We ran r2SCAN+rVV10 on C9H10Br3NO (P-1) and found that its mean net atomic charge of C from Bader analysis is 0.16 e, its mean net atomic charge of H from Bader analysis is 0.10 e, its mean net atomic charge of O from Bader analysis is -1.20 e, its mean net atomic charge of N from Bader analysis is -1.01 e and its mean net atomic charge of Br from Bader analysis is -0.09 e. When Hf4CoNi (I422) is calculated with r2SCAN meta-GGA, the bulk modulus is 129 GPa.